DFT results

Within RPBE, NiCu in Pmma is found to have an energy relative to the P-6m2 ordering of 31.54 meV per atom.
ZrWAlC in P3m1 (P3m1 order with 33% unlike pairs) was studied in DFT (PBE) (remark: doubtful: it includes the strain energy of another functional's geometry), where its energy relative to the P-6m2 ordering equals -18.32 meV per atom.
Mo3WN4 in P3m1 (P3m1 ordering, 6% unlike pairs) was studied in DFT (PBEsol) (remark: doubtful: it includes the strain energy of another functional's geometry), where its energy relative to the P-6m2 ordering equals -16.47 meV per atom.
Within DFT (PBE), Ni4SeTe3 in P-3m1 (P-3m1 ordering, 50% unlike pairs) is found to have an energy relative to the P-6m2 ordering of -0.621 meV per atom.
VMo2N3 in P-3m1 was studied in DFT (r2SCAN) (remark: doubtful: it includes the strain energy of another functional's geometry), where its energy relative to the P-6m2 ordering equals -12.27 meV per atom.
Within DFT (PBEsol), GeTiO4 in P6_3mc is found to have an energy relative to the P-6m2 ordering of -13.02 meV per atom.
Within WC, Bi3Ni4Sb in P-3m1 (P-3m1 ordering, 25% unlike pairs) (remark: doubtful: it includes the strain energy of another functional's geometry) is found to have an energy relative to the P-6m2 ordering of 0.241 meV per atom.
Within vdW-DF-cx, LaIBr in P-3m1 (P-3m1 order with 25% unlike pairs) (remark: doubtful: it includes the strain energy of another functional's geometry) is found to have an energy relative to the P-6m2 ordering of -2.003 meV per atom.
Within SCAN, WMo2N3 in P63/mmc (remark: doubtful: it includes the strain energy of another functional's geometry) is found to have an energy relative to the P-6m2 ordering of -2.685 meV per atom.
Within rev-vdW-DF2, MoSeTe in P3m1 (P3m1 ordering, 7% unlike pairs) is found to have an energy relative to the P-6m2 ordering of -2.000 meV per atom.
Within DFT (r2SCAN), MoSSe in P3m1 (remark: doubtful: it includes the strain energy of another functional's geometry) is found to have an energy relative to the P-6m2 ordering of -2.340 meV per atom.
Within DFT (PBE), WSSe in P-3m1 (P-3m1 order with 0% unlike pairs) (remark: doubtful: it includes the strain energy of another functional's geometry) is found to have an energy relative to the P-6m2 ordering of -0.041 meV per atom.